{"formula": "CuS8Sc5", "sg": "F-43m", "case": "V_Sc× (6-fold site), 28-atom cell", "xc": "PBEsol", "remark": "doubtful", "net spin magnetization integrated over the cell [Bohr magnetons]": 0.312, "max. atomic spin moment ms [Bohr magnetons]": 0.058}
{"formula": "HfTaV2Ge2", "sg": "P4mm", "case": "neutral Ta vacancy, 24-atom cell", "xc": "PBEsol", "electronic DOS in a window of about ±0.4 eV centered on the Fermi energy [states/eV per atom]": 0.553}
{"formula": "Mg4NiSc5", "sg": "P4/mmm", "xc": "PBEsol", "lowest Γ-point phonon frequency excluding acoustic modes (imaginary reported as negative) [1/cm]": 60.81}
{"formula": "CoIn", "sg": "P6/mmm", "xc": "r2SCAN", "lattice parameter a [angstrom]": 5.207, "unit cell dimension c [angstrom]": 4.530, "density [g/cm3]": 8.138, "average nearest-neighbor distance ⟨dNN⟩ [angstrom]": 2.642, "shortest interatomic distance [angstrom]": 2.603}
{"formula": "CaY3Ag4", "sg": "P4/mmm", "case": "neutral C interstitial, 32-atom cell, from the pure elements", "xc": "HSE06", "remark": "doubtful: it includes the strain energy of another functional's geometry", "formation energy [eV]": 0.92}
{"formula": "AuInPd2Sn2", "case": "(10-10) thin film, about 12 Å thick (on the ordered crystal's own axes), with Cu for the outermost Sn", "xc": "PBEsol", "average nearest-neighbor distance ⟨dNN⟩ [angstrom]": 2.670, "thickness between the outermost atoms [angstrom]": 9.480, "nearest-neighbour distance from a substitution site to the rest of the slab [angstrom]": 2.591}
{"formula": "As3Y2Zr", "sg": "I4/mmm", "xc": "LDA", "remark": "doubtful: it includes the strain energy of another functional's geometry", "formation enthalpy [eV atom⁻¹]": -1.44}
{"formula": "ORuZr3", "case": "(110) thin film, about 9 Å thick (on the ordered crystal's own axes), with Ti for the outermost Zr", "xc": "r2SCAN", "theoretical energy band gap [eV]": 0.00}
{"formula": "AlC2Nb4Si(11-20) surface", "sg": "P-6m2", "case": "4.7 Å film", "xc": "HISS", "workfunction [eV]": 3.87}
{"formula": "stannite Cu2SiTe4Zn", "xc": "vdW-DF2", "theoretical widest DOS gap near the Fermi level EF [eV]": 0.209, "theoretical HOMO-LUMO gap [eV]": 0.209, "experiment": "band gap = 1.47 eV (stannite, 300 K, direct)"}
{"formula": "C2Ge5Si6Sn", "sg": "P1", "case": "Sb_Ge (site 1 of 5), 1 in 10", "xc": "r²SCAN-L", "remark": "doubtful: it includes the strain energy of another functional's geometry", "substitution energy [eV]": 1.04}
{"formula": "Au2FeNi", "sg": "P4mm", "xc": "PBEsol", "electronic DOS in a window of about ±0.4 eV centered on the Fermi energy [states/eV per atom]": 0.781, "near-EF spin polarization [%]": -57.43, "max. atomic spin moment ms [Bohr magnetons]": 2.791}
{"formula": "HfMoZnZr(110) surface", "sg": "F-43m", "case": "7.0 Å film", "xc": "optB88-vdW", "workfunction [eV]": 4.50}
{"formula": "Ni3AgSn2Sb", "sg": "Cm", "case": "(010) surface, 6.2 Å film", "xc": "LDA", "electronic DOS in a window of about ±0.2 eV centered on the Fermi energy [states/eV per atom]": 0.557}
{"formula": "H2VO3", "sg": "C2/c", "case": "Ta substituting for V, 12.5% Ta", "xc": "rVV10", "net spin magnetization integrated over the cell [Bohr magnetons]": 8, "max. atomic spin moment ms [Bohr magnetons]": 0.988}
{"formula": "Ir5Ta", "sg": "Cmmm", "case": "V_Ta×, 36-atom cell, Ta-rich", "xc": "PBEsol", "formation energy [eV]": 4.88}
{"formula": "MnFeZnAl", "sg": "Pmmm", "xc": "PBEsol", "bulk modulus B [GPa]": 147}
{"formula": "AlTi5Zn2(100) surface", "sg": "I4/mmm", "case": "9.9 Å film", "xc": "WC", "electronic DOS in a window of about ±0.2 eV centered on the Fermi energy [states/eV per atom]": 1.238}
{"formula": "strontium metaniobate", "sg": "P21/c", "case": "S_O (site 5 of 6), 1 in 24", "xc": "MACE-MPA-0+D3(BJ) (machine-learned potential)", "substitution energy [eV]": 3.69}
{"formula": "AsCsNa2", "sg": "Pmmn", "case": "Cd_Na, 1 in 16", "xc": "HSE06", "remark": "doubtful: the moment doesn't fit the electron count, so bands are partly filled on this k-mesh", "theoretical widest DOS gap near the Fermi level EF [eV]": 0.320, "theoretical HOMO-LUMO gap [eV]": 0.000, "net spin magnetization integrated over the cell [Bohr magnetons]": 0.750, "max. atomic spin moment ms [Bohr magnetons]": 0.099}
{"formula": "C3GaTi4", "sg": "P63/mmc", "case": "N_C (site 2 of 2), 5.56% N", "xc": "r2SCAN", "lattice parameter a [angstrom]": 3.077, "unit cell dimension c [angstrom]": 23.13, "average of the 6 shortest interatomic distances from the doping site [angstrom]": 2.140, "lattice volume change on a per-atom basis [%]": -0.407}
{"formula": "AlHfLiPt", "sg": "F-43m", "xc": "HSE06", "theoretical widest DOS gap near the Fermi level EF [eV]": 1.858, "theoretical HOMO-LUMO gap [eV]": 1.858}
{"formula": "GePtYb(010) surface", "sg": "Pnma", "case": "6.5 Å film", "xc": "PBEsol", "surface energy γ [J m-2]": 1.44}
{"formula": "Ba2LaRuO6", "sg": "R-3", "case": "As substituting for O, 1 in 18", "xc": "HSE06", "remark": "not the ground state; doubtful: the run may have ended in a false, metastable or unconverged electronic or spin state", "substitution energy [eV]": 5.13}
{"formula": "cadmium diarsenide", "sg": "P21/c", "xc": "HSE12s", "theoretical direct band gap [eV]": 0.622}
{"formula": "CoIn2Sc3", "sg": "P4/mmm", "case": "Co_i×, 24-atom cell", "xc": "PBEsol", "electronic DOS in a window of about ±0.4 eV centered on the Fermi energy [states/eV per atom]": 0.614, "near-EF spin polarization [%]": -1.37, "net spin magnetization integrated over the cell [Bohr magnetons]": 2.059, "max. atomic spin moment ms [Bohr magnetons]": 0.818}
{"formula": "K4P2Pt", "sg": "R-3m", "case": "Ba_K (6-fold site), 1 in 16", "xc": "AM05", "remark": "doubtful: a missing or small moment may come from starting with too little spin, or none", "electronic DOS in a window of about ±0.4 eV centered on the Fermi energy [states/eV per atom]": 0.652}
{"formula": "ULa2O6", "sg": "P-3m1", "case": "(11-20) surface, 5.9 Å film", "xc": "r²SCAN+rVV10", "surface energy γ [J m-2]": 1.00}
{"formula": "Al2AsIn2P3", "sg": "P3m1", "case": "V_Al× (next to 1 As and 3 P), 32-atom cell, from the pure elements", "xc": "HSE06", "remark": "doubtful: it includes the strain energy of another functional's geometry", "formation energy [eV]": 5.29}
{"formula": "Cu3SbS4", "sg": "Pmn21", "xc": "SOGGA", "electronic DOS in a window of about ±0.4 eV centered on the Fermi energy [states/eV per atom]": 0.262}
{"formula": "HHfITe", "sg": "R3m", "case": "free-standing 2D crystal, 3 layers", "xc": "TASK", "remark": "doubtful", "workfunction [eV]": 1.83}
{"formula": "PbS2Sn(10-10) surface", "sg": "P-3m1", "case": "11.9 Å film", "xc": "r2SCAN", "remark": "doubtful: the cells may differ in a second way, such as a distortion that only some of them made, so their differences needn't come from the stated change", "E_vac − E_VBM [eV]": 4.98}